First-principles data

r2SCAN run on RbNaBi2O4 in C2 finished: me*[010] = 0.54 m0, electron mass 8° off the [10−1] direction = 0.56 m0, electron mass 11° off the [101] direction = 1.1 m0
r2SCAN run on La6Au2In in Immm finished: total DOS at the Fermi energy calculated with SOC = 1.20 per eV per atom
r2SCAN+rVV10 run on KScSnBr6 in P-31c finished: average Bader charge of K = 0.86 e, average Bader charge of Sc = 1.92 e, average Bader charge of Sn = 1.23 e, average Bader charge of Br = -0.67 e
r2SCAN+rVV10 run on monoclinic Y4SnTe4 in C2/m finished: E_f = -1.52 eV/atom
r2SCAN run on tetragonal MgPt7Ge2 in I4/mmm finished: second-order elastic constant C11 = 269 GPa, second-order elastic constant C12 = 177 GPa, second-order elastic constant C13 = 170 GPa, second-order elastic constant C33 = 242 GPa, second-order elastic constant C44 = 62.1 GPa, second-order elastic constant C66 = 101 GPa
r2SCAN run on tetragonal Pr5Ir4Sn10 in P4/mbm finished: electron occupation of the 5p subshell per tin atom = 2.7, mean energy of the filled tin 5p states measured from the Fermi level = -2.90 eV
r2SCAN run on rhombohedral LaAl3H12 in R-3m finished: abs(CQ) for Al = 20.4 MHz, highest zero-field quadrupole resonance frequency of the Al nuclei = 6.08 MHz
r2SCAN shifted to the HSE06 gap run on trigonal HoLu2N3 in P-3m1 finished: refractive index in the long-wavelength limit = 3.02, ε∞ = 9.13, n(589 nm) = 3.14, Δn(λ → ∞) = 0.005, birefringence Δn at 589 nm = 0.005, direct absorption onset at α = 1 μm⁻¹ = 1.50 eV
r2SCAN run on Pd2ZnAl4 in P4/mmm finished: electron occupation of the 4d subshell per palladium atom = 9.3, mean energy of the filled palladium 4d states measured from the Fermi level = -4.48 eV, electron occupation of the 3d subshell per zinc atom = 9.9, mean energy of the filled zinc 3d states measured from the Fermi level = -8.39 eV, electron occupation of the 3p subshell per aluminum atom = 2.3, mean energy of the filled aluminum 3p states measured from the Fermi level = -3.99 eV
HSE06 run on C5H7Cl3N2O in P21/c finished: calculated minimum direct band gap = 3.42 eV, calculated Eg (with SOC) = 3.42 eV
r2SCAN run on monoclinic Sn3O(PO4)3 in P21/m, 119Sn Mössbauer spectrum finished: site-averaged isomer shift δIS (CaSnO3 or SnO2 reference) = 0.62 mm/s
HSE06 run on monoclinic Mn3O4F2 in C2/m finished: calculated minimum direct band gap = 2.00 eV
r2SCAN run on cubic Y4Co7Si6 in Im-3m finished: principal EFG component Vzz at the Y site = 10.6 ×10²¹ V/m², yttrium electric field gradient (EFG) asymmetry parameter = 0.00, principal EFG component Vzz at the Si site = 2.69 ×10²¹ V/m², silicon electric field gradient (EFG) asymmetry parameter = 0.00
r2SCAN run on orthorhombic MnNi2Pt3 in Cmmm finished: intraband plasma frequency = 4.25 eV, Fermi velocity vF (rms) = 3.62 ×10⁵ m/s, product of resistivity and mean free path = 12.7 ×10⁻¹⁶ Ω m², lowest plasma frequency ωp = 3.58 eV, maximum plasma energy ħω_p = 4.73 eV, ρ0λ along the best axis = 10.4 ×10⁻¹⁶ Ω m²
r2SCAN+rVV10 run on InGeSe in R-3m finished: principal EFG component Vzz at the In site = -12.0 ×10²¹ V/m², indium electric field gradient (EFG) asymmetry parameter = 0.00, abs(CQ) for In = 225 MHz, highest zero-field quadrupole resonance frequency of the In nuclei = 37.5 MHz, principal EFG component Vzz at the Ge site = -1.01 ×10²¹ V/m², germanium electric field gradient (EFG) asymmetry parameter = 0.00
r2SCAN run on CaAgO2 in C2/m finished: K/G = 2.23, longitudinal acoustic velocity = 5.51 km s⁻¹, vt = 2.92 km s⁻¹, mean acoustic wave velocity = 3.26 km s⁻¹, θD = 410 K, minimum lattice thermal conductivity = 1.1 W/m-K
r2SCAN run on trigonal Ba3ScTa2O9 in P-3m1 finished: interband contribution to ε2 at 0.5 eV = 0.33, interband contribution to ε2 at 0.75 eV = 0.08, interband contribution to ε2 at 1 eV = 0.04, interband contribution to ε2 at 1.25 eV = 0.21, interband contribution to ε2 at 1.5 eV = 0.37, interband contribution to ε2 at 2 eV = 0.64
r2SCAN+rVV10 run on triclinic C16H15NO3 in P-1 finished: average Bader charge of C = 0.24 e, average Bader charge of H = 0.07 e, average Bader charge of O = -1.17 e, average Bader charge of N = -1.26 e
r2SCAN+U run on triclinic Y4MgV3O12 in P-1 finished: V–O nearest-neighbor distance = 1.87 angstrom, Mg–O nearest-neighbor distance = 2.02 angstrom, Y–O nearest-neighbor distance = 2.21 angstrom
r2SCAN run on monoclinic Li3Sn2 in P21/m finished: total DOS at the Fermi energy calculated with SOC = 0.17 per eV per atom
HSE06 run on tetragonal KLiMnS2 in I-4m2 finished: calculated minimum direct band gap = 3.90 eV
r2SCAN+rVV10 run on orthorhombic BaGdCuSe3 in Cmcm finished: net magnetic moment μ = 0.00 Bohr magnetons per atom
r2SCAN run on tetragonal BaPt3P in P4/nmm finished: reflectivity at 450 nm = 46 %, reflectivity at 550 nm = 52 %, reflectivity at 633 nm = 53 %, reflectivity at 650 nm = 53 %
HSE06 run on trigonal TlNiInF6 in P312 finished: calculated minimum direct band gap = 5.46 eV, calculated Eg (with SOC) = 5.03 eV